Nb2Co2Cu (P4/mbm) by DFT-LDA → density of states N(E) averaged over approximately E$_{F}$ ± 0.4 eV 0.855 states/eV per atom
LaYSbTe (R3m), Sb-site Mn (MnSb), 1 in 7 by HSE → density of states N(E) averaged over approximately E$_{F}$ ± 0.4 eV 0.395 states/eV per atom
VNbMo2O10 (P4mm) by DFT-LDA → density of states N(E) averaged over approximately E$_{F}$ ± 0.4 eV 0.299 states/eV per atom, spin polarization near the Fermi level -0.83 %, maximum atom-resolved spin moment 0.443 Bohr magnetons
AgCu$_{2}$Al (Pm), Ag-site Au (AuAg) (next to 2 Ag, 5 Al and 5 Cu), 25% Au by GGA-PBEsol → density of states N(E) averaged over approximately E$_{F}$ ± 0.4 eV 0.270 states/eV per atom